Simulation summary

Crystal & System & Theory & Bader charge of one Ge atom 2.4 Å from the defect center [e] & Bader charge of one Ge atom 2.6 Å from the defect center [e] & Average Bader charge of 2 Ge atoms 2.7 Å from the defect center [e] & Average Bader charge of 3 Ge atoms 3.8 Å from the defect center [e] & Average Bader charge of 4 Ge atoms 4.0 Å from the defect center [e] & Bader charge of one Ge atom 4.3 Å from the defect center [e] \\
\hline
alpha-Ge & Ga on a lattice site next to interstitial H, at the measured lattice, charge 0 & r²SCAN & 0.23 & -0.10 & -0.11 & 0.00 & 0.01 & -0.01 \\